Calculated properties

| Compound | Symmetry | System | Theory | Remark | Sharvin conductance per unit width with EF shifted by -0.2 eV [G₀/nm] | Sharvin conductance per unit width with EF shifted by -0.1 eV [G₀/nm] | Sharvin conductance per unit width with EF shifted by +0.1 eV [G₀/nm] | Sharvin conductance per unit width with EF shifted by +0.2 eV [G₀/nm] |
|---|---|---|---|---|---|---|---|---|
| Al3Sc | Pm-3m, cubic | free-standing 0.61 nm thick (100) film, 3 atomic layers, Al-terminated on both sides, ordered H adlayer of 6 atoms/nm² on the top surface, T = 300 K, transport along [010] | PBEsol on rescaled r2SCAN geometries | not checked against measurements | 5.73 | 5.54 | 5.09 | 4.78 |
| IrAl | Pm-3m, cubic | free-standing 2.33 nm thick (110) film, at 300 K, for charge transport in the [001] direction in a slab of 11 atomic planes | RPBE on rescaled r2SCAN geometries | not checked against measurements | 15.0 | 13.8 | 12.9 | 13.5 |